Simulation summary

a-InGaZnO4 model prepared by cooling at 3 K/ps, Zn atom (bonded to 4 O; 3.61 Å from the defect) at an O vacancy (charge 0; the missing O was bonded to 2 Ga and 1 Zn; nearest metals Ga at 1.4 Å, Zn at 1.4 Å, Ga at 2.1 Å, Zn at 3.5 Å and Zn at 3.6 Å)
functional: LAK on r2SCAN geometries
remark: such values missed their lab check; a learned potential made the glass
quadrupole coupling C_Q of ⁶⁷Zn: 27.1 MHz

[Hf(OH)2(H2O)6]²⁺ + H2O2 = [Hf(HO2)(OH)(H2O)5]²⁺ + 2 H2O (aqueous), ligand, in any protonation state: peroxide
functional: PBE0-D3(BJ)/SMD//B3LYP-D4 with 12 explicit outer waters
remark: not checked against measurements, and ωB97M-V/SMD's mean absolute error on binding constants is 1.8 log units
log10 of the equilibrium constant at 25 °C: 6.0

hydroxylated monoclinic ZrO2(-111) with 4.5 μ-OH per nm², after adsorbing 6.0 HCl/nm², reaction HCl(g) → HCl(surface, split or whole), lateral cell area of 1.33 nm²
functional: rev-vdW-DF2//r2SCAN+rVV10
remark: not checked against measurements; a rebuilt layer, which a real surface needn't reach
mean reaction energy (from zero up to this coverage): -1.17 eV
mean reaction energy (from 4.5 per nm² up to this coverage): -0.44 eV

CH3N(CH3)CH2C(CH3)O adsorbed on Al/Ni-terminated NiAl(110)
functional: detailed balance with unit sticking on r2SCAN+rVV10//rev-vdW-DF2
remark: the same calculation in rev-vdW-DF2 missed its lab check on binding energies
log10 of the desorption rate constant in s⁻¹ (200 °C): 2.3
log10 of the desorption rate constant in s⁻¹ (300 °C): 5.4
log10 of the desorption rate constant in s⁻¹ (400 °C): 7.6